| formula | system | theory | remark | minimum bond length from adsorbed-species oxygen to surface molybdenum [angstrom] | length of the O–H bond in the adsorbed state [angstrom] |
|---|---|---|---|---|---|
| OH on Mo(110) precovered with 1.7 ethylbenzene molecules per nm² | 1.75 nm² cell, PhEt: ethylbenzene | rev-vdW-DF2 | the search may have missed a lower arrangement of the layer | 2.15 | 0.97 |